Simulation summary

Within r²SCAN, double perovskite Sr2YTaO6 (at 300 K) is found to have a κph of 3.1 W m⁻¹ K⁻¹, a κL (isotopically pure) of 3.1 W m⁻¹ K⁻¹, a lattice thermal conductivity at a grain size of 100 nm of 2.4 W m⁻¹ K⁻¹, a phonon thermal diffusivity of 1.3 mm²/s, a volumetric heat capacity at constant volume of 2.41 MJ/(m³ K) and a heat-capacity-weighted anharmonic phonon linewidth as a percentage of frequency of 3.1.
Within r²SCAN+U and HSE06, monoclinic Ca1 Cr1 La1 Mo1 O6 [Pc] is found to have an elastic stiffness C44 of 89.4 GPa, an elastic stiffness C55 of 72.3 GPa, an elastic stiffness C66 of 104 GPa, an elastic stiffness C15 of -1.1 GPa, an elastic stiffness C25 of -0.6 GPa and an elastic stiffness C35 of 5.6 GPa.
Within r²SCAN+rVV10 and r²SCAN, monoclinic In1 Sb1 Se1 [Pm] is found to have a maximum longitudinal piezoelectric coefficient e33* of 0.26 C m⁻², a highest longitudinal piezoelectric charge constant d of 10.3 pC/N, a maximum shear piezoelectric coefficient d of 9.9 pC/N, a magnitude of the piezoelectric charge constant under hydrostatic pressure of 10.4 pC/N, a highest longitudinal piezoelectric coefficient g of 133 mV m/N and a maximum piezoelectric coupling k² for the thickness mode of 3.3 %.
Within HSE06 + SOC, valence-band holes in tetragonal Al4 C2 S1 Se1 [I-4] is found to have a Seebeck coefficient at 600 K and a carrier concentration of 1e+18 cm⁻³ of 712 μV/K, a Seebeck coefficient at 600 K and a carrier concentration of 1e+19 cm⁻³ of 514 μV/K, a Seebeck coefficient at 600 K and a carrier concentration of 1e+20 cm⁻³ of 322 μV/K and a Seebeck coefficient at 600 K and a carrier concentration of 1e+21 cm⁻³ of 153 μV/K.